[r²SCAN+D3(BJ)] monoclinic AsP [P21/m]: formation energy = 0.1 eV atom⁻¹